First-principles data

Q: What does r²SCAN give for Au2Ca5 (001) (C2/c, monoclinic) (3.8 Å film)?
A: The work function is 2.70 eV.